{"formula": "Rb₂KGe₃Cl₉", "sg": "P1̄, no. 2", "xc": "hybrid DFT (HSE06)", "calculated VBM–CBM gap [eV]": 4.48}
{"formula": "In₂TiF₆", "sg": "Fm3̄m, no. 225", "xc": "G0W0 with spin-orbit coupling", "calculated VBM–CBM gap [eV]": 5.69}